DFT results

According to TASK, an O vacancy with added 2 H near the interface of SiO2 on GaN(1-100) (0.7 Å into the amorphous SiO2 from interface 1) (remark: one site in one model; a metastable level in HSE06; the same calculation in HSE06 missed its lab check) has a Fermi level position above the GaN VBM where the stable charge state changes between +1 and 0 of 1.51 eV.
According to RPBE, O occupying an interstitial site at the coincidence-site-lattice (CSL) interface of tetragonal MoSi2(110) and WC-structured TaN(0001) with N termination (Γ = 1/0.71 atoms/nm², 4:9 interface supercell, twisted by 0.1°, TaN lattice strained 2.8% and 2.5%) (remark: the same calculation in r2SCAN missed its lab check; an idealized interface, with no sites tried inside the TaN; the fracture surfaces are metastable) has a Rice-Wang ΔW_sep per solute, solute retained on the cleaved MoSi2 surface (< 0 embrittling) of -0.99 eV.
According to r2SCAN, a Ga atom (bonded to 4 O; 2.80 Å from the defect) at interstitial H (charge -1; as a hydroxyl; nearest metals In at 2.7 Å, Zn at 2.7 Å, Ga at 2.8 Å, Zn at 2.8 Å and Zn at 3.3 Å) in amorphous indium gallium zinc oxide with an atomic ratio of In:Ga:Zn = 5:1:6 (remark: not checked against measurements; a learned potential made the glass; it may ionize in a larger cell; metals trap two of the electrons, and in HSE06 such forms are almost never as stable as charge +1; without the cell's charged background, about 0.2 eV higher per unit of positive charge; with the core hole its sign may differ) has an initial-state Ga 1s core-level binding energy shift relative to the Ga average in the defect-free film of 0.00 eV and a Ga 1s binding energy shift in the initial-state approximation, relative to the same atom without the defect of 0.01 eV.
At the RPBE level, Cr diffusion along the (10-12)[1-210] symmetric tilt grain boundary in hcp Ru (remark: the same calculation in r2SCAN missed its lab check) shows a solute segregation energy from the preferred site in bulk ruthenium (negative for binding) of -0.45 eV.
According to PBEsol, the band of the O-H stretch of OH bonded to Si (2 modes per cell) at the reacting site before the step O-H* + Si(nPr)(OMe)3 → O-Si(OMe)3* + C3H8 on amorphous SiO2 with 4.1 OH per nm² (1.5 nm² cell) (remark: one small patch, and a learned potential made the glass) has a mean length of the bonds involved in the stretch of 0.970 angstrom.
At the r2SCAN level, an O atom (bonded to 2 In and 2 Zn; 3.24 Å from the defect) at an O vacancy (charge +2; the missing O was bonded to 3 Zn; nearest metals Zn at 2.1 Å, Zn at 2.2 Å, Zn at 2.8 Å, Zn at 2.8 Å and Zn at 3.2 Å) in amorphous InZnO_x (In/Zn = 1/2) (remark: not checked against measurements; a learned potential made the glass; without the cell's charged background, about 0.2 eV higher per unit of positive charge; with the core hole its sign may differ) shows an initial-state O 1s core-level binding energy shift relative to the O average in the defect-free film of 0.68 eV and an O 1s binding energy shift in the initial-state approximation, relative to the same atom without the defect of 0.39 eV.
At the r2SCAN level, Si_i diffusion in c-BAs (path: the lowest for long-range travel, charge 0) (remark: a rival form or path lies close; not checked against measurements) shows a ΔP_min, lowest principal value of the transition-state elastic dipole tensor less the orientational average of the ground-state one (P > 0 for expansion) of -11.5 eV, a second-largest eigenvalue of the migration dipole tensor P_sad − ⟨Pgs⟩, ground state averaged over its orientations, positive sign for dilation of -8.4 eV and a max. principal value of the migration dipole tensor, transition state minus orientational average of the ground state (> 0 for expansion) of 13.8 eV.
According to DD-PBE0 on HSE06 geometries, Sc on Zr's site next to Ta on Zr's site in monoclinic ZrO2 in P21/c (charge -1, spin 1/2, about C1 symmetry, nucleus: Ta with 7 O at 2.02 to 2.24 Å, part of the defect and with the most spin) has a Voronoi atomic spin population ρ of 0.635 electrons.
According to optB88-vdW on rev-vdW-DF2 geometries, an ordered monolayer of the phosphonic acid C11H26NO3P (R-PO(OH)2 → RPO3H* + ½ H2, R = 11-aminoundecyl) on clean tantalum (110) surface (molecules packed at 3.72 per nm², 2 to a cell) (remark: not checked against measurements; noisy by about 0.05 eV) has a bare-surface work function Φ0 of 4.98 eV.
According to r2SCAN ΔSCF on r2SCAN+rVV10 geometries, a surface Ga atom (bonded to 5 O; 1.7 Å below the adsorbate-free surface's top heavy atom) beside reacted B2H6 (split into B2H5 (on O) and H (on Ga)) on bare (010) face of beta-Ga2O3 (coverage 0.73 × 10¹⁴ cm⁻²) (remark: its lab check passed, but had no case like this; the surface is metastable, as it has a lower form; other products may be lower) has an EB(Ga 2p3/2) − EB(substrate Ga 2p3/2) of 0.06 eV, a Ga 2p3/2 CLS in the initial-state approximation, relative to the substrate peak of 0.06 eV and a final-state component of the Ga 2p3/2 CLS (referenced to the substrate line) of 0.00 eV.
At the r2SCAN+rVV10//rev-vdW-DF2 level, the decomposition of chemisorbed or physisorbed CH3C(CH3)C(CH3)CH3 to surface-bound CH3C(CH2)C(CH3)CH3 and H on Al/Ru-terminated RuAl(110) (remark: the same calculation in rev-vdW-DF2 missed its lab check; the slab's lower magnetic state isn't used) shows a transition-state energy relative to the adsorbed reactant of 0.35 eV and an Ea,app (from the gas-phase reactant) of -1.01 eV.
At the r2SCAN level, the carbon recoil atom in SiC in P63mc, #186 (4H stacking, 192-atom box at 0 K, single recoil event with 97.2 eV transferred to an atom bound to 4 silicon atoms on one of the crystallographically distinct sites, knock-on direction tilted about 3° from [0001] and 68° from aiming at a bonded neighbour, with the Si atom 3.1 Å ahead lying 0.2 Å off the recoil line) (remark: not checked against measurements) shows a stored energy of the relaxed damage of 17.90 eV.
According to PBEsol on HSE06 geometries, an Os dopant on a Hf site in baddeleyite-type HfO2 (charge -1, spin 1/2, about C1 symmetry, nucleus: Os with 6 O at 2.01 to 2.21 Å, part of the defect and with the most spin) (remark: transition-metal guests' couplings missed their lab check; much of the isotropic part may be the PAW potential's error; the PAW potential made test molecules' isotropic parts too large; the orbital term is left out, and may be large; the isotropic part lacks core polarization) has a ¹⁸⁹Os isotropic hyperfine coupling constant of -116 MHz.
At the r2SCAN level, an O atom (bonded to 4 Zn; 3.84 Å from the defect) at an O vacancy with one H 2.1 Å away (charge -1; as H on metal; the missing O was bonded to 1 Ga and 3 Zn; the metals nearest to the vacant site are Ga at 1.5 Å, Zn at 1.7 Å, Zn at 1.8 Å, Zn at 2.0 Å and Zn at 3.3 Å) in amorphous indium gallium zinc oxide with an atomic ratio of In:Ga:Zn = 1:1:2 (remark: not checked against measurements; a learned potential made the glass; it may ionize in a larger cell; metals trap two of the electrons, and in HSE06 such forms are almost never as stable as charge +1; without the cell's charged background, about 0.2 eV higher per unit of positive charge; with the core hole its sign may differ) shows an initial-state O 1s core-level binding energy shift relative to the O average in the defect-free film of -0.11 eV and an O 1s binding energy shift in the initial-state approximation, relative to the same atom without the defect of 0.03 eV.
At the HSE06 level, a pair made of a Sb dopant on a Sn site and a vacant O site in rutile SnO2 in P42/mnm, #136 (ground-state configuration in each charge state) (remark: not checked against measurements) shows a min eig(Pij), elastic dipole tensor, q = +1, EF − E_VBM = 0 (positive for expansion) of -3.3 eV, a middle of the three eigenvalues of the elastic dipole P, charge state q = +1, Fermi level pinned at the VBM, P > 0 for expansion of -0.2 eV and a largest principal value of the elastic dipole tensor in charge state +1 with the Fermi level at the VBM (positive for lattice expansion) of 6.9 eV.
At the RPBE//r2SCAN+rVV10 level, the reaction La(CF3COO)3* → La vacancy + La(CF3COO)3(g) at a top La atom (originally bonded to 8 Cl) on LaCl3(10-10) slab (A = 1.96 nm² per surface cell) (remark: not checked against measurements) shows an E_des of the etch product of 1.32 eV.
At the r2SCAN level, ZnO in P63mc (wurtzite structure, in compression along [2-1-10], other stresses relaxed) (remark: past the first instability in r2SCAN) shows a true compressive stress at 14% compression of 22.2 GPa, a true compressive stress at 16% compression of 27.4 GPa, a true compressive stress at 18% compression of 33.3 GPa, a true compressive stress at 20% compression of 40.6 GPa, a true compressive stress at 22% compression of 49.0 GPa and a true compressive stress at 24% compression of 59.7 GPa.
At the r2SCAN level, oxygen vacancy with incorporated chlorine near the interface between amorphous HfO2 and the amorphous SiO2 beneath it (in the amorphous HfO2, 2.7 Å away from interface 1) (remark: one site in one model; shallow levels aren't counted) shows a lowest-formation-energy charge state with the Fermi level at the valence band edge of amorphous HfO2 of 3 e and a stable charge state at the CBM of amorphous HfO2 of -3 e.
At the PBEsol on rescaled r2SCAN geometries level, a suspended (112)-oriented film, 0.41 nm in thickness, of Pt2Si in I4/mmm, #139 (thickness of 2 atomic planes) (remark: not checked against measurements) shows an energy per atom relative to the bulk crystal at 0 K of 0.823 eV per atom and an excess energy normalized by the nominal surface area at 0 K of 1.75 J/m2.
At the RPBE//rev-vdW-DF2 level, RhF* → Rh* + F* on Zn-precovered Rh(111) (11.9 Zn/nm²) (lateral cell area: 1.01 nm²) (remark: this method puts whole depositions too far uphill; the surface itself rearranges; the layer rearranges into a higher form than its reference, and a lower one may exist) shows an energy of reaction with all species adsorbed separately of -0.13 eV.
According to HSE06 on r2SCAN+rVV10 geometries, Ca-doped polar orthorhombic HfO2 (Pca2₁) with Ca on 6.25% of cation sites and charge-compensating vacancies on 3.12% of O sites ((001) thin film, 0% epitaxial strain, one Hf30Ca2O62 SQS supercell, lowest unconstrained path found for ferroelectric switching of 32 f.u.) has a theoretical E_gap (at the transition state) of 5.2 eV.
According to optB88-vdW//rev-vdW-DF2, atomic Br adsorbate on Si-terminated tetragonal MoSi2(112) with a preadsorbed Br density of 6.5 per nm² (lateral cell area: 1.24 nm²) (remark: the same calculation in rev-vdW-DF2 missed its lab check on clean surfaces; the surface itself rearranges; the layer has a lower arrangement that the search missed) has an adsorption energy, with more negative values meaning stronger binding of -2.76 eV and a shift in adsorption energy vs. the clean surface (positive if weaker) of 0.49 eV.
According to r2SCAN+rVV10, a free-standing (111) film of 10 cation layers cut from polar orthorhombic (Pca21) Hf0.5Zr0.5O2 (polar axis c, Hf and Zr in alternate planes, with 1 × (F⁻ added on the positive face and O replaced by F on the negative face) per 45 Å² cell) (remark: not checked against measurements) has an average bond length in cation layer 1 from the positive polar surface of 2.124 angstrom, an average bond length in cation layer 2 from the positive polar surface of 2.139 angstrom, an average bond length in cation layer 3 from the positive polar surface of 2.140 angstrom, an average bond length in cation layer 4 from the positive polar surface of 2.140 angstrom, an average bond length in cation layer 5 from the positive polar surface of 2.140 angstrom and an average bond length in cation layer 6 from the positive polar surface of 2.140 angstrom.
At the BEEF-vdW on rev-vdW-DF2 geometries level, an ordered monolayer of the alcohol C10H5F17O (R-OH → RO* + H*, R = 1H,1H,2H,2H-perfluorodecyl, H* on a surface anion) on α-Al2O3 (surface orientation (1-102), no adsorbates) (molecules packed at 2.05 per nm², 1 to a cell) (remark: not checked against measurements) shows an average reaction energy per adsorbate (uncoated surface and gas as reference, negative = favourable) of -2.32 eV.
At the optB88-vdW on rev-vdW-DF2 geometries level, an ordered monolayer of the amine C12H27N (R-NH2 → RNH2*, R = dodecyl) on unmodified TiC (100) surface (molecules packed at 4.29 per nm², 2 to a cell) (remark: not checked against measurements) shows an average reaction energy per adsorbate (uncoated surface and gas as reference, negative = favourable) of -2.17 eV.
According to HSE06, a pair made of a Si dopant on an Al site and an Y dopant on an Al site in AlN (ground-state configuration in each charge state) (remark: a charge isn't stable at this strain; not checked against measurements) has a Fermi level above EV at which the stable charge state changes between 0 and -1, with +2% biaxial strain in the (001) plane of 4.995 eV.
At the r2SCAN+rVV10 level, a shorted capacitor of polar (Pca21) Hf0.5Zr0.5O2 (001) between Si-ended CoSi2(001) electrodes (8 cation planes thick, ordered alloy, fluorite-type CoSi2 strained to fit the film, abrupt single-domain model, polarization counted from cubic fluorite) (remark: this method missed its lab check; the electrode is strained by up to 5.1%; includes any change in the interface's bonding) shows an n-type SBH difference between polarization states (away from minus toward the electrode) of 0.04 eV and an effective screening length of the electrodes of 0.003 angstrom.
According to r2SCAN+rVV10, a gain peak (mostly the O-H stretch of weakly hydrogen-bonded OH bonded to Ga and In) in the infrared difference spectrum (after less before, reacting groups only, field normal to the surface, 20 cm-1 line width) of the step O-H* + Si2Cl6 → O-Si(SiCl3)Cl2* + HCl (SiCl3 = trichlorosilyl) on amorphous InGaZnO4 with 6.9 OH per nm² (1.2 nm² cell) (remark: such values missed their lab check in r2SCAN+rVV10; one small patch, and a learned potential made the glass; the product may have lower forms) has a ν̃_harm of 3711 cm^-1.
At the optB86b-vdW level, a parallel bilayer of CdCl2 on GaSe in AbbA AbC stacking (stacking listed bottom to top, anions in uppercase, layers strained to a common in-plane lattice constant) (remark: not checked against measurements) shows a change in electrostatic potential from the bottom vacuum to the top vacuum of 13.7 mV.
At the DD-PBE0 on HSE06 geometries level, an Ag dopant on a Mg site in MgO (charge +2, spin 1/2, about D4h symmetry, nucleus: Ag with 6 O at 2.02 to 2.17 Å, part of the defect and with the most spin) (remark: transition-metal guests' couplings missed their lab check; the orbital term is left out, and may be large) shows an anisotropic ¹⁰⁷Ag hyperfine constant b (A∥ = a + 2b) of -23.3 MHz.
At the harmonic transition-state theory on optB88-vdW//rev-vdW-DF2 level, the reaction Ir(C2H4)2(acac)* → Ir(CH3C(O)CC(CH3)O)(C2H4)2* + H* on Ir(211) precovered with 4.4 Al per nm² (1.82 nm² cell, acac: acetylacetonate) (remark: the same calculation in rev-vdW-DF2 missed its lab check on clean surfaces' barriers; an adsorbed state may be short-lived; the barrier may be far too high, as the path may not begin at the reactant's lowest pose; may be too fast, as any rise to the separated fragments isn't counted) shows a log10 of the forward rate constant in s⁻¹ at 200 °C of 9.6, a log10 of the forward rate constant in s⁻¹ at 300 °C of 10.4 and a log10 of the forward rate constant in s⁻¹ at 400 °C of 11.0.
At the r2SCAN level, La diffusing by the vacancy mechanism in NbN in P-6m2, #187 (Nb-site substitutional–vacancy pair, vacancy also on the Nb site) (remark: not checked against measurements; activation energies built on it missed their lab check) shows a barrier to migration parallel to the (001) plane of 3.49 eV, an upper bound on the migration barrier for three-dimensional diffusion of 3.79 eV and a highest saddle-point energy for solute jumps, relative to the most stable solute–vacancy pair of 1.15 eV.